First-principles data

compound & symmetry & theory & magnetic moment per atom [μB/atom] \\
\hline
trigonal CuCoTe2 & P-3m1, no. 164 & r2SCAN & 0.00 \\